DFT results

Calculations on Mg$_4$GaSn$_4$ [I4/mmm, #139] with r²SCAN yield an interband ε2 (0.5 eV) of 158, an interband ε2 (0.75 eV) of 103, an interband ε2 (1 eV) of 74, an interband ε2 (1.25 eV) of 63, an interband ε2 (1.5 eV) of 39 and an interband ε2 (2 eV) of 26. Calculations on La$_4$RhAl$_{12}$ [Im$\bar{3}$m, #229] with r²SCAN yield an interband ε2 (3 eV) of 18 and an interband ε2 (5 eV) of 8.0. With r²SCAN+rVV10, we obtain for La$_4$Sb$_2$AsS [P2/m, #10] an interband ε2 (3 eV) of 9.0 and an interband ε2 (5 eV) of 7.6. With r²SCAN, we obtain for Y5SeS5 [C2/m] an interband ε2 (3 eV) of 0.57 and an interband ε2 (5 eV) of 5.6. With r²SCAN, we obtain for LaPd$_4$Ga$_6$ [P$\bar{6}$m2, #187] an interband ε2 (3 eV) of 10 and an interband ε2 (5 eV) of 7.6. With r²SCAN, we obtain for Cu5Au2Si [I4/mmm] an interband ε2 (3 eV) of 9.2 and an interband ε2 (5 eV) of 5.8. With r²SCAN, we obtain for VWMo$_4$ [Cmmm, #65] an interband ε2 (0.5 eV) of 26, an interband ε2 (0.75 eV) of 22, an interband ε2 (1 eV) of 31, an interband ε2 (1.25 eV) of 35, an interband ε2 (1.5 eV) of 34 and an interband ε2 (2 eV) of 26. With r²SCAN, we obtain for RbNaHg4 [P6/mmm] an interband ε2 (3 eV) of 11 and an interband ε2 (5 eV) of 2.9.